* TiTa2Nb2B6 (Cmmm): r2SCAN meta-GGA ε′(633 nm) 0.56, imaginary part of the dielectric constant at a wavelength of 633 nm 20
* MgRh<sub>2</sub>Sb (I4/mmm): r2SCAN meta-GGA ε′(633 nm) 3.1, imaginary part of the dielectric constant at a wavelength of 633 nm 15
* YScPtAg (P4mm): r2SCAN meta-GGA ε′(633 nm) -5.0, imaginary part of the dielectric constant at a wavelength of 633 nm 9.1
* Ca<sub>4</sub>MgPd<sub>5</sub> (P4/mmm): r2SCAN meta-GGA ε′(633 nm) -11, imaginary part of the dielectric constant at a wavelength of 633 nm 7.9
* LaRh<sub>3</sub>Sn<sub>2</sub> (Imma): r2SCAN meta-GGA ε′(633 nm) -4.4, imaginary part of the dielectric constant at a wavelength of 633 nm 18
* Zr<sub>6</sub>Zn<sub>5</sub>Ga (Immm): r2SCAN meta-GGA ε′(633 nm) 7.4, imaginary part of the dielectric constant at a wavelength of 633 nm 29
* Ba4CrNb3O12 (Im-3m): r²SCAN+U ε′(633 nm) 2.9, imaginary part of the dielectric constant at a wavelength of 633 nm 0.27
* Mg2In3Ga4 (P-1): r2SCAN meta-GGA ε′(633 nm) -33, imaginary part of the dielectric constant at a wavelength of 633 nm 31
* RhZn2 (I41/amd): r2SCAN meta-GGA ε′(633 nm) -3.7, imaginary part of the dielectric constant at a wavelength of 633 nm 14
* MnRhS<sub>4</sub> (P2<sub>1</sub>/c): r2SCAN meta-GGA ε′(633 nm) 9.9, imaginary part of the dielectric constant at a wavelength of 633 nm 20
* CaC2-type cerium dicarbide: r2SCAN meta-GGA ε′(633 nm) -5.0, imaginary part of the dielectric constant at a wavelength of 633 nm 7.6
* Mg<sub>4</sub>CuZn (I422): r2SCAN meta-GGA ε′(633 nm) -27, imaginary part of the dielectric constant at a wavelength of 633 nm 13
* BaYTe2 (R-3m): r²SCAN+rVV10 ε′(633 nm) 2.3, imaginary part of the dielectric constant at a wavelength of 633 nm 1.3
* ScRuIn3 (Pm-3m): r2SCAN meta-GGA ε′(633 nm) 2.6, imaginary part of the dielectric constant at a wavelength of 633 nm 18
* Y2Pd2In (Cmmm): r2SCAN meta-GGA ε′(633 nm) -4.9, imaginary part of the dielectric constant at a wavelength of 633 nm 14
* Fe<sub>3</sub>Pd<sub>4</sub>Cu (P4/mmm): r2SCAN meta-GGA ε′(633 nm) -6.4, imaginary part of the dielectric constant at a wavelength of 633 nm 24
* LaIrSi (P6<sub>3</sub>/mmc): r2SCAN meta-GGA ε′(633 nm) -0.13, imaginary part of the dielectric constant at a wavelength of 633 nm 13
* Ca<sub>2</sub>AuSn (P4/mmm): r2SCAN meta-GGA ε′(633 nm) -6.4, imaginary part of the dielectric constant at a wavelength of 633 nm 14
* Mg5In2Ga2 (Cmce): r2SCAN meta-GGA ε′(633 nm) -23, imaginary part of the dielectric constant at a wavelength of 633 nm 22
* Hf<sub>8</sub>Rh<sub>3</sub>Ag (P4/mmm): r2SCAN meta-GGA ε′(633 nm) 5.1, imaginary part of the dielectric constant at a wavelength of 633 nm 20
* Ti2TaMo (Immm): r2SCAN meta-GGA ε′(633 nm) -3.8, imaginary part of the dielectric constant at a wavelength of 633 nm 20
* Sr<sub>2</sub>Ni<sub>2</sub>Sn<sub>2</sub>N (C2/m): r2SCAN meta-GGA ε′(633 nm) -0.51, imaginary part of the dielectric constant at a wavelength of 633 nm 12
* CaPdPtAl<sub>2</sub> (P4/nmm): r2SCAN meta-GGA ε′(633 nm) -13, imaginary part of the dielectric constant at a wavelength of 633 nm 11
* BaPd<sub>2</sub>Au<sub>3</sub> (P6/mmm): r2SCAN meta-GGA ε′(633 nm) -4.0, imaginary part of the dielectric constant at a wavelength of 633 nm 14
* Zr<sub>2</sub>Si (dizirconium silicide) (P-62m): r2SCAN meta-GGA ε′(633 nm) -6.8, imaginary part of the dielectric constant at a wavelength of 633 nm 27
* Pd<sub>2</sub>CuAgAu<sub>4</sub> (P4/mmm): r2SCAN meta-GGA ε′(633 nm) -6.9, imaginary part of the dielectric constant at a wavelength of 633 nm 13
* B2 FeCo (Pm-3m): r2SCAN meta-GGA ε′(633 nm) -0.85, imaginary part of the dielectric constant at a wavelength of 633 nm 19
* YPdCuSi<sub>2</sub> (I-4m2): r2SCAN meta-GGA ε′(633 nm) -2.0, imaginary part of the dielectric constant at a wavelength of 633 nm 13
* Ba<sub>3</sub>In<sub>2</sub>Ge<sub>3</sub> (Cmcm): r2SCAN meta-GGA ε′(633 nm) 12, imaginary part of the dielectric constant at a wavelength of 633 nm 21
* YTi<sub>4</sub>Ru<sub>5</sub> (P4/mmm): r2SCAN meta-GGA ε′(633 nm) 15, imaginary part of the dielectric constant at a wavelength of 633 nm 37
* LaPt<sub>2</sub>Ge<sub>3</sub> (I4/mmm): r2SCAN meta-GGA ε′(633 nm) 1.7, imaginary part of the dielectric constant at a wavelength of 633 nm 15
* TiIr2Al3 (Pmc21): r2SCAN meta-GGA ε′(633 nm) 7.1, imaginary part of the dielectric constant at a wavelength of 633 nm 19